Calculated properties

Within r²SCAN, Fe4Co in I4/mmm is found to have a heat of formation of -0.11 eV atom⁻¹. CsCuO2 in Cmcm, No. 63 was studied in r2SCAN+U, where its heat of formation equals -1.12 eV atom⁻¹. Within r2SCAN+rVV10, LiScSe2 in R-3m, No. 166 is found to have a heat of formation of -1.84 eV atom⁻¹. Within r²SCAN, BeMoO4 (beryllium molybdate) in I-4, No. 82 is found to have a heat of formation of -2.36 eV atom⁻¹.